At the HSE06 level, La on Zr's site next to Ti on Hf's site in HfZrO4 [Pc] (an ordered alloy, in its lowest form at each charge) (remark: the pair may not be bound; not checked against measurements) shows a (2−/3−) triple acceptor level above the valence band of 5.32 eV, a ∂(ε(-2/-3) − E_VBM)/∂P of 25 meV/GPa and a pressure coefficient of E_C − ε(-2/-3) of -14 meV/GPa.
According to HSE06, a substitutional Sc impurity at the Cd site in ordered Mg0.75Cd0.25Te [P-43m] (ordered alloy) (remark: this method missed its lab check on levels) has a ZPL (h⁺ capture at q = 0) of 2.15 eV, a Franck–Condon relaxation energy on hole trapping by the 0 charge state of 0.31 eV, an average phonon energy for hole capture in charge state 0 of 25 meV, a lower bound on the Huang–Rhys factor S for hole capture in charge state 0 of 12.7, a classical NMP hole-capture barrier (initial charge state 0) of 2.68 eV and a PL peak position for radiative hole capture by the 0 charge state of 1.83 eV.
According to r2SCAN, a Ga atom (neighbours O at 1.81, 1.89 and 1.91 Å; H at 1.61 Å; nearest metal In at 2.97 Å; 1.61 Å from the defect) at an O vacancy holding one H (charge -1; as H on metal; the missing O was bonded to 3 In and 1 Ga; nearest metals Ga at 1.9 Å, In at 2.4 Å, In at 2.6 Å, In at 2.7 Å and In at 3.1 Å) in indium gallium oxide (amorphous, 1 In per 1 Ga) (remark: such values missed their lab check; a learned potential made the glass; it may ionize in a larger cell; metals trap two of the electrons, and in HSE06 such forms are almost never as stable as charge +1; includes a lasting rearrangement of the glass) has a C_Q(⁷¹Ga) of 31.0 MHz and an asymmetry parameter η of the electric field gradient tensor of 0.73.
According to r²SCAN ΔSCF on r²SCAN+rVV10 geometries, a surface O atom (bonded to 2 Ti, and to Hf of the adsorbate; level with the adsorbate-free surface's top heavy atom; one of 2 alike) beside reacted Hf(NMe2)4 (split into C6H18HfN3 (on O and Ti) and C2H6N (on Ti)) on clean rutile TiO2(110) (surface coverage 0.87 nm⁻²) (remark: its lab check passed, but had no case like this; other products may be lower) has an O 1s binding energy (referenced to the vacuum level of the adsorbate-free surface, calibrated to one measured line) of 535.88 eV, a ΔBE(O 1s) vs. the substrate peak of -0.18 eV, an initial-state contribution to the O 1s core-level shift relative to the substrate peak of -0.32 eV and a relaxation contribution to the O 1s chemical shift with respect to the substrate peak of 0.14 eV.
At the RPBE//rev-vdW-DF2 level, the splitting of surface-bound SiH3CH3 into surface-bound SiH2CH3 and one hydrogen adatom on the nickel/silicon-terminated (010) face of NiSi (b the shortest axis, c the longest) (remark: not checked against measurements; a bond is so stretched that an adsorbate may be little more than its pieces) shows a ΔE of reaction with adsorbates at infinite separation of -0.68 eV.
According to RPBE//r²SCAN+rVV10, the ligand transfer F* + SnCl4 → Cl* + SnFCl3, which hands Cl to a top Hf atom (originally bonded to 5 F and 3 O) on HfO2(-111) (monoclinic, fluorinated surface, 18.3 F/nm²) (1.31 nm² surface cell) (remark: not checked against measurements; the starting site has a lower form; the surface is metastable, as it has a lower form) has an adsorption energy E_ads prior to reaction, with negative values for exothermic adsorption of 0.39 eV, an energy change of reaction, separated reactants to products after desorption of 0.86 eV, an energy of reaction from the isolated reactants to the adsorbed products, without desorption of 1.23 eV and an E_des(product) of -0.37 eV.
According to LAK with a full core hole on r²SCAN geometries, an O atom (neighbours Ga at 1.96 Å (which has 4 O), Ga at 1.97 Å (4 O), In at 2.18 Å (5 O), In at 2.38 Å (6 O); 2.25 Å from the defect) at an O vacancy (charge +2; the missing O was bonded to 1 In and 2 Ga; nearest metals Ga at 2.1 Å, In at 2.3 Å, Ga at 3.1 Å, Ga at 3.5 Å and In at 3.6 Å) in indium gallium oxide (amorphous, 1 In per 5 Ga) (remark: such values missed their lab check; a learned potential made the glass) has a defect-induced shift of the same atom's O K-edge onset of 0.36 eV and an O K-edge absorption centroid shift relative to the same atom without the defect of -0.01 eV.
At the HSE06 level, a Ta interstitial in cubic GaAs (total magnetization (μB): 2 for q = +1, 1 for q = 0) (remark: such energies were too low in their lab check) shows a vertical electron photoionization energy of the defect in charge state 0 of 0.26 eV and a vertical optical emission energy, defect to valence band, charge 0 before capture of 1.09 eV.
At the ωB97M-V//ωB97X-D3(BJ) level, the gas-phase ion-pair formation e⁻ + YCl3(PMe3) → YCl2(PMe3)⁺ + Cl⁻ + e⁻ (remark: not checked against measurements) shows a thermodynamic threshold energy at 0 K of 7.41 eV.
According to RPBE on r²SCAN geometries, migration of the Sn interstitial in HfB2 [P6/mmm] (remark: not checked against measurements; may not be converged with the cell's size) has a dissolution energy of Sn at the rate-limiting saddle point (reference: bulk tin) of 16.42 eV.
At the HSE06 on r²SCAN geometries level, Ga interstitial in a-Ta2O5 (charge q = +3, average of all cells) (remark: not checked against measurements; a learned potential made the glass) shows a ΔE‡ for 10 Å migration from the lowest-energy site of 2.35 eV.
According to harmonic transition-state theory on optB88-vdW//rev-vdW-DF2, the SiCl4* → SiCl3* + Cl* step on Co/Si-terminated CoSi(100) carrying 1.3 preadsorbed N,N'-diisopropylacetamidinate (iPr-amd) ligands per nm² (1.56 nm² cell, iPr-amd: N,N'-diisopropylacetamidinate) (remark: the same calculation in rev-vdW-DF2 missed its lab check on clean surfaces' barriers; DFT didn't follow the whole path; may be too fast, as any rise to the separated fragments isn't counted) has a log10 of the forward rate coefficient in s⁻¹ at 200 °C of 7.1, a log10 of the forward rate coefficient in s⁻¹ at 300 °C of 8.0 and a log10 of the forward rate coefficient in s⁻¹ at 400 °C of 8.7.
At the r2SCAN level, oxygen vacancy in amorphous In–Mg–O (In:Mg = 5:1) (avg. over sites) (remark: a learned potential made the glass; not checked against measurements) shows a lowest one-hop vacancy diffusion barrier, q = +2 of 0.58 eV.
According to r²SCAN+rVV10 with HSE06 band edges, a substitutional Nb impurity at the Ge site in ordered GeSe0.75S0.25 [P-1] (ordered alloy, 2i site coordinated by 1 S and 2 Se, mean distance 2.53 Å) (remark: a charge may not be stable) has a maximum stable charge state, q_max of 2 e and a lowest charge state that is stable of -2 e.
At the r²SCAN+rVV10 level, a single Zn adatom at a close-packed step of Mo(110) (remark: this method missed its lab check on barriers; the slab's magnetism may be an artefact) shows an upper-terrace surface diffusion activation energy, hop mechanism of 0.265 eV, a ledge diffusion barrier, hopping at the foot of the step of 0.372 eV, a step-descent barrier by hopping, from the upper step edge of 0.511 eV and an Ehrlich–Schwoebel barrier for hopping (step-descent saddle energy minus terrace saddle energy) of 0.337 eV.
According to detailed balance with unit sticking on r²SCAN+rVV10//rev-vdW-DF2, adsorbed cyclo-CH2CH2CH2CHCH on the (111) surface of platinum (remark: the same calculation in rev-vdW-DF2 missed its lab check on binding energies) has a desorption rate constant at 200 °C, log10(k/s⁻¹) of -3.0, a desorption rate constant at 300 °C, log10(k/s⁻¹) of 0.7 and a desorption rate constant at 400 °C, log10(k/s⁻¹) of 3.2.
According to HSE06 ΔSCF on r²SCAN+rVV10 geometries, a C atom (in C4H13N2OZr; bonded to 3 H and N; C-N 1.47 Å; one of 3 alike) of the adsorbed product of the step O-Zr(NMe2)3* + H2O → O-Zr(NMe2)2(OH)* + HNMe2 (earlier: Zr(NMe2)4 binds at O-H and loses NMe2 as HNMe2) on α-cristobalite SiO2(101) with 4.9 single silanols per nm² (coverage 0.61 per nm²) (remark: not checked against measurements; the product may have lower forms) has a C 1s core-level binding-energy shift relative to C bonded to 3 H and N in gaseous Zr(NMe2)4, averaged over 8 such atoms of 0.14 eV.
According to PBEsol on r²SCAN+rVV10 geometries, a metal-ferroelectric-metal stack of (111)-oriented Pca2_1 Hf0.5Zr0.5O2 and Ir(111) electrodes at zero bias (6 cation planes thick, ordered alloy, fcc Ir strained to fit the film, abrupt single-domain model, polarization counted from cubic fluorite, with 1/2 F added for each outermost cation at its top interface, polarized toward the top interface) (remark: the same calculation in HSE06 missed its lab check) has an n-type Schottky barrier with polarisation pointing away from the interface of 1.90 eV, an n-type SBH (polarization into the interface) of 2.14 eV, a φ_Bp at the interface where P points from the electrode into the film of 2.18 eV and a Φ_p (P pointing toward the interface) of 1.93 eV.
According to r2SCAN, bulk GaSb (F-43m) in which 3.12% of the antimony sites are occupied by selenium (impurity density 5.5×10²⁰ cm⁻³) (periodically repeated neutral impurities, r2SCAN+rVV10 lattice of the pure host) (remark: rough, as the carriers share unlike valleys) has an average linear lattice strain if the cell were allowed to relax of -0.002 % and a linear lattice strain per unit dopant concentration of -0.04 Å3.
At the r²SCAN+rVV10 level, a free-standing (100) film of 6 cation layers cut from β (C2/m) Ga2O3 (indexed on a 12.2 × 3.0 × 5.8 Å cell, 2×1 cell, bare, doped with 1 Si for Ga and 1 N for O per 35 Å² cell, dopants in the outermost cation layer) (remark: not checked against measurements) shows a layer-resolved mean bond-vector change on doping, cation layer 1 from the dopant side of 0.14 Å, a layer-resolved mean bond-vector change on doping, cation layer 2 from the dopant side of 0.05 Å, a layer-resolved mean bond-vector change on doping, cation layer 3 from the dopant side of 0.01 Å, a layer-resolved mean bond-vector change on doping, cation layer 4 from the dopant side of 0.00 Å, a layer-resolved mean bond-vector change on doping, cation layer 5 from the dopant side of 0.00 Å and a layer-resolved mean bond-vector change on doping, cation layer 6 from the dopant side of 0.00 Å.
At the r²SCAN+rVV10 level, the band of the symmetric N-H stretch of NH2 bonded to Hf (one mode per cell) at the reacting site before the step N-Hf(NH2)(NMe2)2* + NH3 → N-Hf(NH2)2(NMe2)* + HNMe2 (earlier: Hf(NMe2)4 binds at N-H and loses NMe2 as HNMe2, then NH3 replaces the grafted group's NMe2 with NH2, releasing HNMe2) on β-Si3N4(0001) with 6.0 NH2 and 6.0 NH per nm² (1.5 nm² cell) (remark: not checked against measurements) shows a per-cell infrared absorption intensity for light polarized normal to the surface of 1.3 km/mol.
According to PBEsol ΔSCF on r²SCAN+rVV10 geometries, an F atom (bonded to Mo, and to Zn of the surface; one of 3 alike) of intact adsorbed MoF6 on clean (10-10) surface of wurtzite ZnO (surface coverage 0.75 nm⁻²) (remark: not checked against measurements; at best metastable, as a reacted form is lower; a bond of the surface opens) has a ΔBE(F 1s) vs. F bonded to Mo in MoF6(g) of -3.41 eV.
According to ωB97M-V//ωB97X-D3(BJ), the gas-phase protolysis Ti(NH2)2CpCl + NH3 → Ti(NH2)3Cp + HCl (remark: this method missed its lab check on activation energies; the saddle lies below the separated products; a lower saddle may exist) has a singlet TS enthalpy relative to isolated reactants (T = 298 K) of 92.2 kJ/mol.
According to r²SCAN+rVV10, an MFM capacitor at V = 0 (film: Pca21 HfO2 (001), both electrodes: TiN (111) with Ti termination) (8 cation planes thick, rock-salt TiN strained to fit the film, abrupt single-domain model, polarization counted from cubic fluorite, polarized from bottom to top, with one O moved from the film's outermost layer into the electrode at the top interface, one per 79 Å², neutral cell, planes counted from the interface that the polarization points away from) (remark: not checked against measurements; an electrode reconstructed; the defect may be spread over several sites) has a DOS(E_F) of cation plane 1 of 0.22 per eV per cation, a DOS(E_F) of cation plane 2 of 0.010 per eV per cation, a DOS(E_F) of cation plane 3 of 0.0012 per eV per cation, a DOS(E_F) of cation plane 4 of 0.00011 per eV per cation, a DOS(E_F) of cation plane 5 of 0.00022 per eV per cation and a DOS(E_F) of cation plane 6 of 0.0027 per eV per cation.